Relaxed structures from a DFT study of interstitial O near the interface of amorphous Al2O3 on amorphous InGaZnO4

They can include metastable forms and reference structures, such as a clean host or a free molecule. Learned potentials proposed many of the starting structures, and made any amorphous part.

A periodic cell (Al104Ga40In40O317Zn40, charge +2), relaxed in HSE06:
541
Lattice="11 11 0 -11 11 0 0 0 25.6374" pbc="T T T"
O -3.422 9.401 0.134
O 7.588 9.395 0.238
O 0.3 9.924 0.175
O 0.283 20.931 0.228
Ga -2.667 3.724 0.279
In 2.658 14.976 0.398
In 2.575 3.964 0.481
O 5.713 7.126 0.578
O -5.255 7.165 0.649
Zn 6.85 11.145 0.635
Zn 3.448 11.623 0.648
Zn -4.272 10.979 0.745
Zn -7.478 11.597 0.68
O -1.83 16.248 0.831
In 3.612 7.474 1.018
In -7.342 7.58 1.038
In -1.57 9.04 0.964
O -2.014 5.301 1.063
O 1.414 7.678 1.067
O -5.117 14.219 1.109
Ga 5.685 16.277 1.073
In -1.581 20.07 1.097
O 3.879 5.366 1.246
In -0.042 6.115 1.153
O 5.722 14.186 1.164
O -1.942 14.843 1.231
Ga -5.232 16.302 1.155
O 1.519 18.847 1.164
O 3.83 16.427 1.266
O -2.946 16.894 1.315
Zn 0.039 14.005 1.423
In 0.24 17.271 1.412
O 3.329 9.876 1.518
O -0.084 12.108 1.499
O -1.907 2.66 1.605
Zn 0.002 2.876 1.614
O -7.604 9.856 1.576
O 0.418 0.944 1.731
O -7.918 13.25 1.651
O 2.817 13.269 1.652
Zn 1.48 9.579 1.752
Zn -9.498 9.791 1.824
O 0.929 4.46 2.192
O 5.818 11.273 2.332
O -2.242 10.431 2.421
O -5.241 11.312 2.376
O 0.742 15.475 2.373
O -1.341 7.511 2.473
O 8.827 10.536 2.524
Ga 5.838 13.096 2.574
Ga -5.044 13.154 2.56
O -1.234 18.526 2.589
O -4.629 5.526 2.858
Zn -2.558 5.783 2.914
O 4.23 7.766 3.026
Ga -0.701 11.247 2.971
O -4.785 16.617 3.017
O -6.681 7.717 3.061
Ga 10.381 11.306 3.096
Zn -2.65 17.023 3.274
O 0.408 9.737 3.393
In 4.248 9.926 3.404
O -3.45 12.919 3.41
Zn -2.141 2.853 3.509
In -6.731 9.89 3.49
Ga -8.086 13.059 3.451
Ga 2.799 13.084 3.479
O 0.459 20.769 3.52
O 1.041 6.718 3.667
O 1.104 17.732 3.687
O 7.182 13.036 3.811
Ga -0.269 7.99 3.9
O -6.274 13.646 3.883
O 4.587 13.648 3.868
Ga 1.354 4.881 3.97
Zn 4.991 15.659 3.996
Ga -0.169 19.04 4.012
In -3.624 10.87 4.056
In 7.36 10.899 4.138
O -8.063 11.381 4.129
O 2.852 11.369 4.052
Zn -6.044 15.671 4.107
Ga 1.329 15.878 4.082
Zn 2.834 7.165 4.227
Zn -2.036 13.828 4.174
O -1.701 4.542 4.254
In -4.98 7.319 4.272
In 5.903 7.361 4.337
O -1.704 15.658 4.327
Zn 2.931 18.115 4.263
O 1.713 3.03 4.411
O -4.979 9.376 4.43
O 5.972 9.406 4.417
O -0.738 12.339 4.423
O -0.854 1.477 4.487
O 3.186 5.234 4.613
O 1.665 14.029 4.555
O 3.212 16.188 4.596
O -3.11 6.878 4.981
Zn 1.576 10.221 4.986
O -8.031 8.839 5.121
O 2.933 8.861 5.118
Zn -9.346 10.242 5.056
O -3.174 17.927 5.056
O -2.305 10.071 5.477
O 8.734 10.092 5.519
Ga 5.622 13.391 5.541
Ga -5.422 13.413 5.628
O -4.791 15.141 5.58
O 6.134 15.176 5.551
Zn 0.105 2.995 5.675
O -0.388 8.162 5.693
O -4.431 11.928 5.808
O -0.367 19.152 5.79
O 0.812 4.947 5.871
In -2.755 4.983 5.949
O 6.506 11.868 5.929
Zn 0.141 14.084 5.916
O 0.876 15.991 5.975
O -5.942 6.852 6.118
In -2.766 16.014 6.067
O 5.015 6.861 6.18
In 2.721 4.095 6.423
In -1.231 11.549 6.377
In 2.79 15.069 6.439
In -2.372 8.226 6.52
In 9.76 11.576 6.482
O -1.662 13.699 6.536
O -6.971 13.332 6.614
O 4.048 13.322 6.619
In -2.352 19.267 6.604
Zn 0.258 6.597 6.695
O -10.156 10.787 6.745
O 0.831 10.794 6.723
Zn 0.277 17.607 6.816
In -7.106 8.333 6.924
In 3.816 8.347 6.932
O -1.33 2.631 7.001
O 1.423 2.599 7.226
Zn -8.362 11.977 7.179
Zn 2.647 11.974 7.198
O -1.621 6.342 7.344
O -6.82 10.435 7.271
O 4.12 10.432 7.314
Zn -5.359 5.422 7.389
O 1.385 13.632 7.378
O -1.616 17.35 7.403
Zn -5.395 16.48 7.481
O 1.698 7.743 7.614
In -4.603 10.854 7.58
O 1.753 18.741 7.629
In 6.356 10.834 7.677
O -3.575 4.465 7.784
O 7.054 8.836 7.841
O -3.92 8.865 7.788
Ga 0.815 9.364 7.934
O -3.619 15.517 7.891
Ga 0.835 20.349 7.936
O 3.98 4.512 8.008
O 4.015 15.505 8.048
O 8.434 11.436 8.144
O -2.492 11.499 8.071
In -2.898 13.596 8.414
In 8.076 13.578 8.498
O -4.912 12.91 8.563
O 6.076 12.899 8.646
Ga -6.595 13.747 8.578
Ga 4.412 13.732 8.609
O -0.862 9.119 8.681
O -0.849 20.08 8.664
In 0.232 3.057 8.878
Zn -2.448 5.551 9.001
O -6.784 8.37 9.02
O 4.174 8.356 9.028
O -7.666 12.197 9.13
Zn -2.42 16.544 9.066
Ga 3.881 10.249 9.197
Ga -7.081 10.27 9.16
O 3.319 12.204 9.162
In 0.385 14.079 9.167
O -5.064 6.161 9.27
O 5.89 6.166 9.353
O -8.996 9.813 9.351
O 1.97 9.804 9.366
O -1.522 14.776 9.521
O -0.023 1.112 9.572
O -1.585 3.812 9.626
Zn 2.263 7.625 9.586
In -4.682 8.189 9.637
Zn 2.298 18.65 9.593
In 6.273 8.185 9.681
O -5.262 10.421 9.732
O 0.009 12.117 9.658
O 5.688 10.41 9.795
In -1.611 10.924 9.929
O 1.706 3.924 10.021
In 9.373 10.93 9.972
O 1.88 14.991 10.122
O -2.654 7.091 10.221
Ga -0.997 7.94 10.177
Zn -9.329 11.518 10.197
Ga -0.979 18.921 10.17
Zn 1.702 11.482 10.27
O -2.637 18.071 10.258
Ga 4.706 5.308 10.446
O 0.503 6.958 10.404
O -6.458 14.447 10.383
O 4.609 14.456 10.422
Ga 4.747 16.324 10.376
O 0.533 17.95 10.402
Zn -4.841 12.245 10.506
O -2.895 12.498 10.532
Zn 6.143 12.254 10.57
O 8.089 12.497 10.586
O 3.219 6.455 10.793
O 3.258 17.46 10.779
Ga 2.883 3.031 11.201
O -1.238 9.411 11.33
Ga 3.005 14.034 11.316
O -1.227 20.395 11.317
In 1.245 5.372 11.61
In -1.827 2.84 11.732
In 1.33 16.413 11.654
O -8.809 12.437 11.757
O 2.212 12.463 11.793
In -1.859 13.78 11.777
O -5.088 8.528 11.937
O -7.612 9.379 11.88
O 3.366 9.389 11.888
O -5.513 5.971 12.032
Zn -3.424 6.285 11.973
Ga 4.222 7.543 12.016
Ga -6.74 7.556 11.996
O 5.881 8.511 11.954
Zn -3.447 17.275 11.988
O 5.449 5.955 12.086
O -0.074 14.72 12.103
O -0.064 3.736 12.167
O -5.705 12.226 12.207
O 5.244 12.25 12.254
O -2.862 4.528 12.408
Zn -5.999 10.352 12.424
O -2.873 15.509 12.394
O 2.875 4.284 12.508
Zn 4.971 10.361 12.45
O 2.902 15.289 12.61
O -0.85 1.15 12.826
O -0.834 12.144 12.86
Ga 0.972 1.292 13.121
Ga -1.197 8.943 13.127
Ga -1.201 19.924 13.105
O -2.692 7.763 13.206
Ga 0.988 12.303 13.15
O -2.709 18.76 13.208
Ga -8.717 9.113 13.351
Ga 2.277 9.115 13.376
O 0.55 19.251 13.426
Zn 4.362 4.903 13.481
O 3.262 7.36 13.541
O 0.546 8.266 13.453
Zn 4.421 15.971 13.47
O 3.286 18.338 13.514
O 0.629 5.593 13.68
Ga -5.043 13.034 13.681
Ga 5.947 13.057 13.717
O 0.594 16.584 13.653
Ga -4.298 8.443 13.767
Ga 6.684 8.442 13.769
O -3.183 13.188 13.77
O 7.8 13.196 13.797
Al 0.008 3.993 13.919
O -9.489 10.745 13.944
Al -0.021 14.98 13.864
O 1.536 10.764 13.964
O -5.11 14.829 14.021
O 5.903 14.857 14.034
Al -3.226 4.072 14.072
O -4.747 10.192 14.07
O 6.234 10.19 14.075
Al -3.24 15.067 14.068
O 1.027 2.632 14.346
O 1.021 13.661 14.355
O -1.505 9.922 14.626
O 9.486 9.925 14.585
Al 0.656 6.968 14.686
Al 0.65 17.958 14.662
O -1.516 3.861 14.842
In -1.695 12.042 14.828
In 9.295 12.049 14.804
O -1.52 14.868 14.83
O -3.517 5.584 15.047
O -3.531 16.576 15.044
O -7.903 9.216 15.111
O 3.115 9.231 15.134
O -5.247 7.612 15.211
O 5.751 7.61 15.228
Al -7.339 7.501 15.331
O 4.146 5.698 15.37
Al 3.654 7.508 15.352
O -5.672 12.448 15.358
O 5.316 12.452 15.386
O 4.156 16.7 15.379
O -0.789 7.219 15.64
O -0.801 18.216 15.597
Al -9.066 10.414 15.688
Al 1.961 10.437 15.705
Al -4.818 10.926 15.671
Al 6.174 10.927 15.679
O 1.987 17.748 15.737
Al -5.146 5.667 15.847
O 1.989 6.758 15.775
Al -5.157 16.687 15.849
O 3.079 3.401 15.85
O 3.074 14.402 15.879
Al -1.175 19.953 16.036
Al 1.397 2.527 16.11
Al 2.49 5.047 16.134
Al -2.355 6.476 16.083
Al -1.16 8.956 16.097
Al 1.393 13.542 16.128
Al 2.497 16.052 16.13
Al -2.357 17.473 16.067
O -3.182 11.295 16.229
O 7.817 11.28 16.224
O -8.78 11.991 16.302
O 2.239 12.014 16.324
O -0.472 1.864 16.409
O 0.709 4.256 16.384
O -2.808 8.233 16.373
O 8.199 8.232 16.368
O 0.477 9.656 16.39
O -0.469 12.881 16.415
Al -6.398 13.748 16.407
Al 4.593 13.746 16.446
O 0.7 15.266 16.429
O 0.445 20.636 16.393
Al -1.157 3.558 16.673
Al -1.144 14.578 16.681
O 5.53 9.748 16.802
O -5.467 9.75 16.794
O -5.245 15.087 16.787
O 5.758 15.077 16.79
Al -4.491 8.207 16.924
Al 6.521 8.222 16.932
O -2.085 5.106 17.203
O -2.918 13.78 17.207
O 8.081 13.759 17.218
O -2.071 16.124 17.203
O -7.028 7.673 17.277
O 3.973 7.667 17.303
O -4.344 6.383 17.362
O -4.332 17.389 17.366
Al -3.704 4.259 17.627
Al -3.696 15.286 17.613
O -8.298 10.136 17.669
O 2.724 10.161 17.696
Al -6.814 9.316 17.83
Al -3.096 12.139 17.775
Al 7.9 12.114 17.781
O 2.6 5.209 17.898
Al 4.193 9.313 17.856
O -6.727 12.876 17.89
O 2.599 16.23 17.886
O 4.296 12.907 17.953
O 1.527 2.518 18.104
Al 0.984 9.566 18.1
Al -8.394 12.013 18.139
O 1.522 13.527 18.125
Al 0.959 20.543 18.105
Al 2.632 12.041 18.168
Al 2.746 6.88 18.342
Al 2.767 17.889 18.338
O -0.718 3.46 18.516
Al 1.114 4.303 18.477
O -0.825 9.058 18.525
Al 1.136 15.318 18.491
O 1.374 7.932 18.566
O -0.737 14.468 18.555
O 1.379 18.915 18.579
O -0.81 20.051 18.608
Al -0.117 1.765 18.695
O -4.267 8.471 18.707
O 6.764 8.497 18.71
O -4.512 11.513 18.651
O 6.49 11.507 18.67
Al -0.109 12.786 18.733
O 0.088 5.729 18.819
O -1.675 11.798 18.758
O 9.329 11.769 18.75
O -10.141 11.164 18.856
O 0.848 11.178 18.865
O 0.096 16.718 18.91
Al -3.794 6.756 19.13
Al -3.79 17.787 19.132
Al -1.545 5.014 19.205
O -3.534 4.695 19.327
O -2.065 6.803 19.335
Al -0.311 7.4 19.252
O -3.54 15.682 19.328
Al -1.543 16.016 19.259
Al -0.308 18.402 19.301
Al -5.931 12.439 19.415
O -2.068 17.791 19.372
Al 5.113 12.466 19.492
O -6.441 9.335 19.61
O 4.563 9.322 19.633
Al -1.509 10.271 19.624
Al 9.474 10.27 19.673
Al -4.611 9.939 19.771
Al 6.388 9.943 19.809
O -7.64 11.8 19.866
O 3.343 11.833 19.901
O 3.525 17.742 19.923
O 3.444 6.755 19.966
O 1.807 4.255 20.292
O 5.927 6.368 20.29
O 1.898 15.248 20.264
O -5.016 6.356 20.357
O -5.113 13.789 20.361
O 0.416 1.865 20.477
O -2.995 10.125 20.485
O 7.992 10.161 20.536
O 0.439 12.886 20.52
O 5.994 13.757 20.459
Al -6.127 7.736 20.705
Al 4.852 7.745 20.737
Al -10.058 11.157 20.741
Al 0.976 11.162 20.737
Al -4.92 15.61 20.684
O -8.974 9.716 20.847
O 2.054 9.71 20.827
Al 6.175 15.584 20.769
O -1.222 4.673 20.932
O -5.412 11.313 20.891
O 5.567 11.31 20.909
Al 2.918 5.441 21.003
O 0.126 7.41 20.975
Al -7.278 10.367 20.954
Al 3.745 10.407 20.97
O -1.259 15.697 21.034
Al 2.988 16.449 20.985
O 0.105 18.431 21.022
O -0.557 10.317 21.059
O -0.581 21.335 21.114
Al 1.28 3 21.419
O -4.79 8.741 21.43
Al 1.365 14.025 21.422
O 6.227 8.734 21.452
O 4.345 4.537 21.589
O 4.4 15.541 21.605
Al 1.688 8.11 21.731
Al -4.545 12.685 21.673
Al 0.085 5.724 21.787
Al 6.615 12.618 21.805
Al 0.158 16.751 21.838
Al 1.647 19.149 21.771
O -7.335 8.317 21.964
O 3.633 8.284 21.986
O 1.852 6.247 22.15
Al -3.369 9.479 22.073
O -2.848 13.117 22.14
O 1.942 17.326 22.096
Al 7.606 9.575 22.156
O 8.272 13.303 22.239
Al -2.295 14.873 22.172
O -3.864 15.739 22.169
O -3.803 4.798 22.296
Al -2.116 4.143 22.372
O -8.329 13.41 22.418
O 2.732 13.386 22.416
O 0.457 3.944 22.626
O -10.008 11.41 22.553
O 1.004 11.355 22.556
O 0.657 15.068 22.605
O -7.14 10.916 22.748
Al -0.363 10.108 22.818
O 3.849 10.89 22.794
Al 4.165 14.307 22.848
O -1.914 8.945 22.915
Al -6.901 14.326 22.854
Al -0.405 21.213 22.896
O 7.017 11.08 23.025
O -1.933 20.038 23.041
O -1.17 5.854 23.094
O -3.942 10.94 23.08
O -5.448 13.301 23.079
O 5.622 13.337 23.119
O 0.785 8.756 23.24
Al -8.541 11.843 23.286
Al 2.454 11.847 23.292
O -0.716 17.039 23.346
O 0.746 19.823 23.3
O 5.096 6.484 23.473
O -5.942 6.441 23.604
Al -6.865 7.882 23.586
Al 4.195 7.935 23.597
Al -2.634 12.1 23.636
Al -4.399 16.719 23.565
Al -4.42 5.689 23.695
Al -1.692 7.371 23.738
Al -5.669 10.777 23.715
Al 5.358 10.822 23.727
Al -1.576 18.449 23.835
Al 8.669 12.673 23.863
O -1.766 14.781 23.872
O -1.108 11.343 24.055
O -3.315 18.04 24.141
O -1.694 3.5 24.192
O -3.394 7.084 24.152
O -5.653 9.086 24.236
O 5.444 9.103 24.221
O 9.983 11.514 24.186
Al -0.012 15.251 24.199
Al 0.089 3.924 24.309
O -7.019 14.394 24.623
O 4.073 14.454 24.616
O 2.882 8.053 24.738
O 2.839 19.023 24.735
O -4.414 15.475 24.869
Al 1.075 8.362 24.973
O -8.851 11.558 24.955
O 2.045 11.738 24.96
Al -5.399 13.613 24.982
Al 5.718 13.614 25.008
Al 1.07 19.422 25.035
O -4.313 4.563 25.112
Al -4.439 8.136 25.117
Al 6.63 8.126 25.137
O -3.468 12.815 25.052
O 0.233 13.669 25.133
O 0.995 5.118 25.215
O -0.715 7.634 25.197
O -5.795 11.767 25.213
O 5.157 11.79 25.225
O 7.485 12.927 25.188
O 0.562 2.568 25.332
Al 0.274 11.826 25.332
Ga -2.87 14.535 25.293
O 1.011 16.122 25.399
O -0.698 18.662 25.386
Al 0.427 0.746 25.471
